| Compound | Symmetry | System | Method | Remark | Result |
|---|---|---|---|---|---|
| LaRu2P2 | I4/mmm | (101) face, film 7.5 angstroms in thickness | LDA | - | density of states within about 0.2 eV of the Fermi energy 0.789 states/eV per atom |
| NbW2SnS8 | P-6m2 | neutral V_{W} center, 36-site supercell, all Δμ = 0 relative to the elemental phases | r2SCAN+rVV10 | - | defect formation enthalpy ΔHf 5.16 eV |
| TiV3O8 | Cm | - | PBE | - | computed band gap Eg 0.00 eV |
| CdHgZn4Te6 | P3m1 | - | PW91 | - | computed largest spacing between adjacent energy levels near the Fermi level 0.251 eV; computed electronic gap between occupied and empty levels 0.251 eV |
| α-HFeO2 | - | neutral H_{i} center, 32-atom supercell | PBE | - | greatest distance moved by any host atom 0.891 Å |
| zinc-blende indium mononitride | - | Mg_{In} center, 1 out of 16 | LAK | doubtful: it includes the strain energy of another functional's geometry | substitutional energy 0.11 eV |
| SnGe | R3m | - | PBEsol | - | ΔEf 0.09 eV per atom |
| PbSi4C5 | R3m | neutral V_{Si} center (site 4 of 4), 30-site supercell, all Δμ = 0 relative to the elemental phases | PET-OMat-S+D3(BJ) (machine-learned potential) | - | defect formation enthalpy ΔHf 7.30 eV |